Calculated properties

tetragonal Ni9Al3C (P4/mmm) was studied in vdW-DF-cx (remark: doubtful: it includes the strain energy of another functional's geometry), where its formation energy equals -0.4 eV per atom.
Within DFT-PBEsol, orthorhombic TaSiCSn (Pmm2) (-2.4% biaxial strain in the (001) plane) is found to have a density of states within about 0.2 eV of the Fermi level of 0.454 states/eV per atom, a mean Fermi velocity of 4.526 10⁵ m/s and a mean in-plane stress, positive in tension of -6.524 GPa.
cubic AlGa3Sb4 (P-43m) (-3.6% biaxial strain in the (110) plane) was studied in DFT-PBE, where its density equals 5.237 g/cm³, its mean distance to the nearest neighbour equals 2.633 Å, its shortest distance from Sb to its first shell of neighbours equals 2.631 Å, its longest distance from Sb to its first shell of neighbours equals 2.676 Å and its strain normal to the (110) plane equals 2.643 %.
monoclinic Mg5ZnO6 (C2/m) (-1.2% uniaxial strain along [100]) was studied in DFT (LDA), where its calculated band gap equals 3.8 eV.